DFT results

crystal; space group; system; method; remark; result
MgZnTe2; R3m; -; G0W0@r2SCAN (with r2SCAN's spin-orbit coupling added); -; "smallest direct bandgap in single-shot GW (G₀W₀) with spin–orbit effects 2.57 eV; calculated G0W0+SOC direct–fundamental gap difference 0.00 eV"
CaNiIn2; Cmcm; -; r2SCAN meta-GGA; -; V/N 21 Å3/atom
NaBiTeSe; R-3m; -; Boltzmann equation in r2SCAN+rVV10; -; "wave-like tunneling fraction of the lattice thermal conductivity at 300 K from the Boltzmann transport equation with r2SCAN 19.22 %; anisotropy factor κ_lat(max)/κ_lat(min) at T = 300 K from the BTE with the r2SCAN meta-GGA 1.86; minimum over directions of the lattice thermal conductivity κl at 300 K from r2SCAN Boltzmann transport 0.74 W/m·K; average phonon linewidth-to-frequency ratio at 300 K from the Boltzmann transport equation with r2SCAN 5.25 %; directionally averaged lattice thermal conductivity κL at 300 K from the r2SCAN phonon BTE 1.17 W/m·K"
Li2ScZrSb8O15N; C2; -; r2SCAN+rVV10; -; V/N 16 Å3/atom
MgHf2N3; P6_3/mmc; -; r2SCAN, from the optical spectrum; -; ħω_p (Drude) 3.90 eV
MnAu3; Pm-3m; -; r2SCAN meta-GGA; -; "theoretical density 15.65 g cm⁻³; energy relative to the most stable decomposition products 47 meV/atom; E_coh 3.56 eV/atom; DOS at EF 0.38 per eV per atom"
TiMoGeSi3; P4mm; -; r2SCAN meta-GGA; -; "modulus of rigidity 129 GPa; Young's modulus 308 GPa"
Li2Be2AsP; P4/nmm; temperature: 300; r2SCAN meta-GGA; -; phonon thermal conductivity along the c axis at 300 K from r2SCAN Boltzmann transport calculations 2.48 W/m·K
α-strontium cyanamide; -; -; an optimally tuned hybrid (PBE-based, with a spin-orbit correction); -; calculated direct–fundamental bandgap difference (optimally tuned hybrid functional) 0.67 eV
CsMoOBr2F3 (111); C2/m; -; r2SCAN+rVV10; -; surface energy per unit area 0.2 J/m2
SmNiB4 (101); Pbam; without spin polarization; r2SCAN meta-GGA; -; surface energy per unit area 1.9 J/m2
GeB5As4; I-4; -; r2SCAN meta-GGA; -; "modulus of rigidity 109 GPa; Young's modulus 258 GPa"
PbSnGe2Te4; R3m; temperature: 600, bands: hse06, carriers: holes, doping: 19; strained cells' levels (r2SCAN, without spin-orbit coupling); -; deformation potential E_def of the valence band 3.4 eV
AgScV2Te4; R3m; -; r2SCAN meta-GGA; -; K0 56 GPa
BiSnSbO6 (0001); P312; same orientation, cut at a different position; r2SCAN meta-GGA; may be polar; surface energy per unit area 2.2 J/m2
Ni2FeO3; Immm; -; r2SCAN meta-GGA; -; "theoretical density 6.56 g cm⁻³; energy relative to the most stable decomposition products 138 meV/atom; E_coh 4.92 eV/atom"